DFT results

BGe2Ni6 (space group P-62m); r²SCAN, harmonic; max. phonon frequency at q = 0 (r2SCAN, without NAC): 559 cm⁻¹; most negative vibrational frequency with the r2SCAN meta-GGA (0 if all frequencies are real): -23 cm⁻¹; frequency of the lowest-lying optic mode at the Brillouin-zone centre (r²SCAN, imaginary taken as negative): 128 cm⁻¹; highest phonon frequency calculated with r2SCAN: 628 cm⁻¹; lowest cell-doubling phonon frequency (r2SCAN, negative if imaginary): -23 cm⁻¹
AgNd2Pd2 (space group P4/mbm); r²SCAN; cell volume per atom: 23.1 Å³ per atom
Li5N4Re (space group Pmmn); r²SCANh; εs: 7.9
Ca3Ga2P4 (space group C2/c); r²SCAN; calculated band-gap energy: 1.31 eV
Ag2CdS3SeSi (space group Cm); BSE on r²SCAN; linear dichroism at the S 1s absorption edge: 0.31 Mb; BSE core-exciton binding energy of the first S K-edge peak: -1.1 eV
Al2Sr3Zn4 (space group C2/m); GGA-PBEsol; net spin moment: 0.00 μB/atom
Bi4Mg5Nd (space group P-3m1), gap: HSE06, wavelength: 193, period: 100, width: 30, height: 150; an index that was given by hand (remark: with an index that was given by hand); wire-grid polarizer extinction ratio at 193 nm: 5.2 dB; wire-grid transmittance T at λ = 193 nm: 27 %; index of refraction of the film at 193 nm: 0.48; film k at 193 nm: 2.04
C4F6Hg (space group P-1), (001) slab; r²SCAN+rVV10; VBM depth below vacuum: 6.23 eV
rhombohedral LaGaO3 (space group R-3c); HSE; formation energy from the elements: -2.79 eV atom⁻¹
antiperovskite AlCY3; r²SCAN; hyperbolic bandwidth: 0.00 eV; CIE 1976 a,b chroma: 9; L* value: 74; CIELAB a*: 1; b* color value (+ yellow, − blue): -9; solar absorptivity of a planar surface: 54 %
Cd3S4Zn (space group P-43m); HSEsol; formation energy from the elements: -0.80 eV atom⁻¹
Fe4Zn5 (space group I4/mmm); r²SCAN, for the best-conducting or the mean polarisation; energy of the lowest-lying plasmon mode for the most conducting or the mean polarization: 14.27 eV
AgAs2Ga3Se2 (space group P-4m2); r²SCAN; density: 5.44 g/cm3; formation energy ΔEcp relative to the most competing phases: 16 meV per atom; E_coh: 3.25 eV atom⁻¹
YInO3 (space group R-3), (10-14) surface; r²SCAN; γ_surf: 1.40 J/m^2
AlCNSi (space group P3m1); r²SCAN, from the elastic constants; polycrystalline longitudinal sound velocity: 11.47 km s⁻¹; vt (polycrystal): 6.97 km s⁻¹; Debye temperature θD calculated from elastic constants: 1047 K
BLaO6W (space group P2_1); HSE; cell volume per atom: 12.8 Å³ per atom
LiMnO4V (space group P4_122), temperature: 300, grain: 50, mass of: Li, mass: 1.0; Boltzmann equation in the hybrid HSE06, with Li's mass set to 1 (remark: without scattering by spins); b-axis lattice thermal conductivity κ_lat at 300 K with mass substitution on one element (HSE06, phonon BTE): 2.98 W m-1 K-1; c-axis κL at 300 K (HSE06, phonon BTE, one element's mass modified): 3.25 W m-1 K-1; mean LTC at 300 K and 50 nm grain size from BTE calculations with the HSE06 hybrid functional after changing one element's atomic mass: 2.19 W m-1 K-1
SSiTe (space group P2_1/c); Slack's formula on r²SCAN's elastic constants; κL (Slack, 300 K): 0.2 W m-1 K-1
GeKS4Y (space group P2_1); Boltzmann equation in r²SCAN; ratio of coherence conductivity κc to total lattice thermal conductivity κL at 300 K (BTE with the r2SCAN functional): 16.57 %; κph anisotropy ratio (max/min, 300 K, r2SCAN-BTE): 3.15; r2SCAN phonon thermal conductivity κph in the direction of poorest heat conduction at 300 K: 0.423 W m-1 K-1; r2SCAN Boltzmann-equation mean phonon linewidth relative to frequency at 300 K: 3.30 %; r2SCAN BTE lattice thermal conductivity at 300 K, averaged over x, y and z: 0.97 W m-1 K-1
BiScTe3 (space group R3m); optB88-vdW; cell volume per atom: 32.7 Å³ per atom
Ba4SI3 (space group P2/c), wavelength: 1550, thickness: 10; PBEsol, for the best-conducting or the mean polarisation; energy of the lowest-lying plasmon mode for the most conducting or the mean polarization: 2.21 eV
orthorhombic CuS (space group Cmcm); rev-vdW-DF2; net spin moment: 0.00 μB/atom
GeMg2N4Sn (space group I-42m); r²SCAN; cell volume per atom: 12.7 Å³ per atom
Fe2Mn13 (space group P-1); r²SCAN; G: 60 GPa; E: 146 GPa
Hg2MgSe3 (space group Imm2), temperature: 300; HSE; lattice thermal conductivity along the most conductive direction at 300 K from the Boltzmann transport equation with HSE06: 1.58 W m-1 K-1; average lattice thermal conductivity without isotope scattering at 300 K from the Boltzmann transport equation using HSE06: 1.21 W m-1 K-1; fractional four-phonon scattering rate Γ4/Γ_tot of heat-carrying phonons at 300 K from the HSE06 Boltzmann transport equation (BTE): 30.0 %; phonon mean-free-path at a normalised accumulated thermal conductivity of 0.5 at 300 K (Peierls–Boltzmann equation, HSE06): 51.4 nm; lattice contribution to the a-axis thermal conductivity at 300 K (HSE06 + BTE): 1.58 W m-1 K-1; κph,b (300 K, HSE06 BTE): 0.79 W m-1 K-1
BiIn2Sb (space group I-42d); r²SCAN+rVV10; incompressibility: 42 GPa
C3Hf4Pd (space group P6_3/mmc); r²SCAN; formation energy from the elements: -0.97 eV atom⁻¹
Na2Cu5Si4O14 (space group P-1); Boltzmann equation in r²SCAN+U (remark: without scattering by spins); κ_lat anisotropy ratio (max/min) at 300 K from BTE calculations using r2SCAN with a Hubbard U correction: 3.89; minimum over directions of the lattice thermal conductivity κl at 300 K from Boltzmann transport using r2SCAN with a Hubbard U correction: 1.87 W m-1 K-1; κl,avg (300 K, phonon BTE, r2SCAN+U): 5.27 W m-1 K-1; mean phonon thermal conductivity κph at 300 K and 50 nm grain size calculated using r2SCAN with a Hubbard U correction: 3.0 W m-1 K-1
Al4CoFe3 (space group P4/mmm); r²SCAN; incompressibility: 145 GPa
C4NbTa3 (space group Cmmm); r²SCAN; formation energy from the elements: -0.68 eV atom⁻¹
AgY4Zn3 (space group R-3m); r²SCAN+rVV10, from the optical spectrum; intraband plasma energy ħω_p: 3.58 eV
Zn3MoN4 (space group Pmn21), temperature: 300, mass of: Mo, mass: 183.8; Boltzmann equation in r²SCAN, with Mo's mass set to 183.8; Tr(κph)/3 at T = 300 K from the phonon Boltzmann equation at the r2SCAN level, with one atomic species assigned a different mass: 35.42 W m-1 K-1; largest eigenvalue of κ_lat (r2SCAN, phonon BTE, T = 300 K, one element's mass altered): 39.09 W m-1 K-1; lattice thermal conductivity along the least conductive direction at 300 K (BTE, r2SCAN, one element's atomic mass modified): 32.01 W m-1 K-1; lattice thermal conductivity anisotropy κ_max/κ_min at 300 K with one element's mass changed (BTE, r2SCAN): 1.22; isotopically pure average lattice thermal conductivity at 300 K (r2SCAN, BTE, one element's mass changed): 42.04 W m-1 K-1; r²SCAN BTE mode-averaged phonon linewidth normalized by frequency at 300 K with mass substitution on one element: 0.56 %